| Formula | Symmetry | Method | Unscreened free-electron (Drude) plasma energy [eV] | Smallest principal value of unscreened ħω_p [eV] | Lowest plasmon energy [eV] | Plasmonic quality factor −ε1/ε2 at 633 nm | Fraction of incident sunlight absorbed by an opaque specimen [%] | Fraction of daylight transmitted by a 10-nm-thick film [%] |
|---|---|---|---|---|---|---|---|---|
| NiTi6S2 | P-62m | r²SCAN | 2.78 | 1.33 | 11.84 | 0.09 | 40 | 20 |